Computed values

Formula	Case	Theory	Remark	Result
the reaction BH3* → BH2* + H* on Mo(110) precovered with 6.2 Br per nm²	1.12 nm² cell	harmonic transition-state theory on optB88-vdW//rev-vdW-DF2	the same calculation in rev-vdW-DF2 missed its lab check on clean surfaces' barriers	200 °C forward rate constant, log10(k/s⁻¹) 11.4; 300 °C forward rate constant, log10(k/s⁻¹) 11.7; 400 °C forward rate constant, log10(k/s⁻¹) 11.9; 300 °C reverse rate constant per site at unit coverages, log10(k/s⁻¹) 8.9
the reaction Ru(cymene)(tmm)* + O* → Ru(cyclo[C(CH(CH3)2)CHCHC(CH2)CHCH])(tmm)* + OH* on Ru(0001)	cymene: p-cymene, tmm: trimethylenemethane	harmonic transition-state theory on rev-vdW-DF2	this method missed its lab check on barriers	log10 of the forward rate coefficient in s⁻¹ per surface site at 200 °C, for unit coverages of the reactants -1.0; log10 of the forward rate coefficient in s⁻¹ per surface site at 300 °C, for unit coverages of the reactants 1.4; log10 of the forward rate coefficient in s⁻¹ per surface site at 400 °C, for unit coverages of the reactants 3.1; 300 °C reverse rate constant per site at unit coverages, log10(k/s⁻¹) -21.8
cyclo[CH(O)CHCHCHCHCH]* + * → cyclo[CCHCH(O)CHCHCH]* + H* over Rh(211)	-	harmonic transition-state theory on optB88-vdW//rev-vdW-DF2	the same calculation in rev-vdW-DF2 missed its lab check on barriers	200 °C forward rate constant, log10(k/s⁻¹) 4.7; 300 °C forward rate constant, log10(k/s⁻¹) 6.2; 400 °C forward rate constant, log10(k/s⁻¹) 7.3; 300 °C reverse rate constant per site at unit coverages, log10(k/s⁻¹) 8.5
elementary step CH3NC(CH3)NCH* + O* → CH3NC(CH3)NC* + OH* on Ir(111)	-	harmonic transition-state theory on optB88-vdW//rev-vdW-DF2	the same calculation in rev-vdW-DF2 missed its lab check on barriers	log10 of the forward rate coefficient in s⁻¹ per surface site at 200 °C, for unit coverages of the reactants -1.1; log10 of the forward rate coefficient in s⁻¹ per surface site at 300 °C, for unit coverages of the reactants 1.4; log10 of the forward rate coefficient in s⁻¹ per surface site at 400 °C, for unit coverages of the reactants 3.2; 300 °C reverse rate constant per site at unit coverages, log10(k/s⁻¹) 2.4